Calculated properties

MACE-MPA-0 (machine-learned potential) gives tetragonal CaAg2GeSi in I4mm an elastic tensor component C44 of 28.62 GPa, a polycrystalline Poisson's ratio ν (Hill average) of 0.319, an isotropic aggregate VP of 4.135 km s⁻¹, an isotropic aggregate VS of 2.132 km s⁻¹ and a Debye temperature (elastic) of 260.5 K.

EAM (force field) gives tetragonal Pd4NiAu in P4/mmm an elastic tensor component C44 of 65.38 GPa, a polycrystalline Poisson's ratio ν (Hill average) of 0.386, an isotropic aggregate VP of 4.238 km s⁻¹, an isotropic aggregate VS of 1.829 km s⁻¹ and a Debye temperature (elastic) of 251.7 K.

PET-OMAD-S (machine-learned potential) predicts that tetragonal HfZr4Cu in P4/mmm has an elastic tensor component C44 of 48.08 GPa, a polycrystalline Poisson's ratio ν (Hill average) of 0.390, an isotropic aggregate VP of 3.870 km s⁻¹, an isotropic aggregate VS of 1.642 km s⁻¹ and a Debye temperature (elastic) of 202.4 K.

PET-MAD-S 1.6 (machine-learned potential) gives rhombohedral Cd3Mg4S6Se in R3m an elastic tensor component C44 of 15.73 GPa, a polycrystalline Poisson's ratio ν (Hill average) of 0.358, an isotropic aggregate VP of 4.861 km s⁻¹, an isotropic aggregate VS of 2.288 km s⁻¹ and a Debye temperature (elastic) of 264.6 K.

PET-OMat-S (machine-learned potential) gives rhombohedral InGa3TlSb5 in R3m an elastic tensor component C44 of 18.32 GPa, a polycrystalline Poisson's ratio ν (Hill average) of 0.277, an isotropic aggregate VP of 3.393 km s⁻¹, an isotropic aggregate VS of 1.885 km s⁻¹ and a Debye temperature (elastic) of 194.7 K.

PBEsol gives tetragonal In2Ga5As7 in I-4m2 an elastic tensor component C44 of 46.43 GPa, a polycrystalline Poisson's ratio ν (Hill average) of 0.261, a Vickers hardness (empirical model) of 5.504 GPa, an isotropic aggregate VP of 4.564 km s⁻¹, an isotropic aggregate VS of 2.595 km s⁻¹ and a Debye temperature (elastic) of 297.1 K.

PET-OMAD-S (machine-learned potential) predicts that HgZnS2 in P3m1 has an elastic tensor component C44 of 19.94 GPa, a polycrystalline Poisson's ratio ν (Hill average) of 0.347, an isotropic aggregate VP of 3.897 km s⁻¹, an isotropic aggregate VS of 1.885 km s⁻¹ and a Debye temperature (elastic) of 224.7 K.

PET-MAD-S 1.6+D3(BJ) (machine-learned potential) gives rhombohedral Al7P2Sb5 in R3m an elastic tensor component C44 of 28.77 GPa, a polycrystalline Poisson's ratio ν (Hill average) of 0.274, a Vickers hardness (empirical model) of 4.730 GPa, an isotropic aggregate VP of 5.104 km s⁻¹, an isotropic aggregate VS of 2.847 km s⁻¹ and a Debye temperature (elastic) of 317.0 K.